compound; symmetry; case; functional; remark; result
Rh(acac) adsorbed on Al/Rh-terminated RhAl(110); -; acac: acetylacetonate; rev-vdW-DF2; -; largest Rh-C bond length inside the adsorbate 2.25 angstrom
CH3CH(CH3)NC(CH3)NC(CH3)2O* → CH3CH(CH3)NC(CH3)N* + CH3C(CH3)O* on Cu(111); -; -; rev-vdW-DF2; not checked against measurements; ΔE_rxn (species adsorbed separately) 0.33 eV
bimolecular surface step on Al/Ni-terminated NiAl(110) that takes Ni(tmeda)Cl2* + Al(CH3)2Cl* to Ni(tmeda)Cl* + Al(CH3)2Cl2*; -; tmeda: tetramethylethylenediamine; RPBE//rev-vdW-DF2; this method puts whole depositions too far uphill; ΔE_rxn (species adsorbed separately) -0.81 eV
Co + Bi system (two neutral atoms in free space); -; lowest state found, E(AB) − E(A) − E(B); scalar-relativistic ωB97M-V; not checked against measurements; "interatomic potential at 0.35 Å 7954.0 eV; interatomic potential at 0.4 Å 5450.8 eV; interatomic potential at 0.45 Å 3862.7 eV; interatomic potential at 0.5 Å 2790.5 eV; interatomic potential at 0.6 Å 1486.8 eV; interatomic potential at 0.7 Å 832.5 eV"
bare a-InGaZnO4; -; F atom (bonded to Zn and In of the surface) of reacted HF (split into F (on In and Zn) and H (on O)), coverage = 0.86/nm2; r2SCAN on r2SCAN+rVV10 geometries; "one small patch, and a learned potential made the glass; other products may be lower"; "Bader charge on F in the ground state -0.79 e; q_Bader(F) with the core hole (hole charge included) -0.07 e; change in adsorbate Bader electron population from the ground state to the core-hole state (overestimates electron transfer) 0.27"
amorphous indium zinc oxide with an atomic In:Zn ratio of 2:1; -; "In atom (bonded to 5 O; to 6 O without the defect; 3.28 Å from the defect) at interstitial H (charge -1; as H on metal; nearest metals Zn at 1.7 Å, In at 1.8 Å, Zn at 3.0 Å, In at 3.2 Å and In at 3.3 Å)"; r²SCAN; "such values missed their lab check, which had only other elements; a learned potential made the glass; usually not the lowest form at this charge"; "C_Q(¹¹⁵In) -252 MHz; electric-field-gradient (EFG) asymmetry η 0.37"
second intermediate in the aqueous cleavage of the Si-Ge bond of Si(GeH3)2(OH)-GeH3 (a cluster model of SiGe) by water; -; "3 further explicit waters, in pure water, associative path; at this point: adduct"; ωB97M-V/SMD//B3LYP-D4; -; "bond order (Wiberg) of the Si–Ge linkage to the departing fragment 0.77; IAO charge on the central Si atom 0.84 e; IAO charge on the leaving Ge 0.02 e"
gas-phase dissociation ZnMeBr⁺ → ZnMe⁺ + Br; -; -; ωB97M-V//ωB97X-D3(BJ); not checked against measurements; dissociation energy at 0 K 1.18 eV
SiMe3Cl adsorbed on bare β-Si3N4(0001); -; coverage 0.67 per nm², reacted: split into SiC3H8 (on N and Si), H (on N) and Cl (on Si), 1 Si-Cl and 1 C-H bonds opened; r2SCAN+rVV10; "not checked against measurements; the surface is metastable, as it has a lower form; other products may be lower"; reaction energy for chemisorption from the gas, with reaction at the surface (negative = exothermic) -4.72 eV
amorphous indium zinc oxide with an atomic In:Zn ratio of 1:3; -; "Zn atom (bonded to 4 O; 3.96 Å from the defect) at an O vacancy (charge +2; the missing O was bonded to 3 In and 1 Zn; nearest metals Zn at 1.7 Å, In at 2.6 Å, In at 2.7 Å, In at 2.8 Å and Zn at 3.2 Å)"; r²SCAN; "such values missed their lab check; a learned potential made the glass; includes a lasting rearrangement of the glass"; "⁶⁷Zn NMR quadrupolar coupling parameter C_Q 24.9 MHz; electric-field-gradient (EFG) asymmetry η 0.55"
MoSi2-type Hf2Cu; I4/mmm; r2SCAN structure; r²SCAN; -; ⟨vF⟩ 4.74 ×10⁵ m/s
aqueous half-reaction [Cu(NO3)2(H2O)4] + e⁻ ⇌ [Cu(NO3)2(H2O)2]⁻ + 2 H2O; -; ligand, in any protonation state: nitrate; PBE0-D3(BJ)/SMD//B3LYP-D4 with 12 explicit outer waters; the method's mean absolute error on like measurements is 0.19 V; standard reduction potential E° versus the standard hydrogen electrode 0.21 V
a-SiO2 with 4.1 surface OH sites per nm²; -; "etch step (*O)SiF3 + CH2F2(g) → *OCH2F + SiF4(g) (CH2F2 breaking the last Si-O back bond; once the site has reacted with 2 HF), at the Si atom initially coordinated to three F at 1.56, 1.57 and 1.57 Å and one O at 1.60 Å, breaking the 1.60 Å bond, 1.45 nm² supercell"; transition-state theory on RPBE//r2SCAN+rVV10; "r2SCAN+rVV10 missed its lab check on barriers; one patch of a glass that a learned potential made; one site of one small amorphous model; the surface is metastable, as it has a lower form"; "log10 of the rate of passage through the TS in s⁻¹ per free site from the gas-phase reactant at 1 Torr and 25 °C -40.3; log10 of the rate of passage through the TS in s⁻¹ per free site from the gas-phase reactant at 1 Torr and 250 °C -22.5; log10 of the rate of passage through the TS in s⁻¹ per free site from the gas-phase reactant at 1 Torr and 600 °C -12.8"
monoclinic HfO2; P21/c; N on O's site next to interstitial Cu, in its lowest form at each charge; HSE06; not checked against measurements; "relaxation volume of the defect with charge +2, electron chemical potential at the VBM 7.5 Å3; V_rel (q = +2, EF = CBM) 7.6 Å3; biaxial strain coefficient of the formation energy ((001) plane, tensile strain positive) in charge state +2, Fermi energy at the valence-band maximum -165 meV/%; strain coefficient of the formation energy for uniaxial stress along [100], tension positive, charge state q = +2, EF = VBM -60 meV/%"
decomposition of adsorbed Si3H8 to adsorbed SiH3SiH2 and adsorbed SiH3 on Co/Si-terminated CoSi2(110); -; -; harmonic transition-state theory on rev-vdW-DF2; "this method missed its lab check on barriers; a bond is so stretched that an adsorbate may be little more than its pieces; a lower path, on which other bonds change too, may exist; it probably has a faster way to split; only an estimate, as no saddle converged; a reactant or product has no intact minimum"; log10 of the site-normalized backward rate constant in s⁻¹ at unit coverages, 300 °C -7.7
AlN; P63mc; recoiling N atom, wurtzite structure, bonded to 4 Al, 192-atom cell at 0 K, kicked along [0.11 0.08 -0.19 -1], 10° from pointing at a bonded neighbour, on a line that passes 0.3 Å from the Al atom 1.9 Å ahead, one trajectory after a recoil of 51.4 eV; r2SCAN molecular dynamics; -; "PKA displacement at t = 25.98 fs 1.80 angstrom; PKA displacement at t = 38.71 fs 2.21 angstrom; PKA displacement at t = 60.47 fs 2.60 angstrom; PKA displacement at t = 87.43 fs 2.76 angstrom; PKA displacement at t = 129.59 fs 2.86 angstrom; PKA displacement at t = 196.27 fs 2.87 angstrom"